Al₃PtWTi (#38) (-3% [010] uniaxial strain) was studied in r²SCAN+SOC, where its density of states within about 0.2 eV of the Fermi energy equals 0.285 states/eV per atom, its strain energy equals 5.861 meV atom⁻¹ and its longitudinal stress in uniaxial tension (+) or compression (−) equals -4.231 GPa.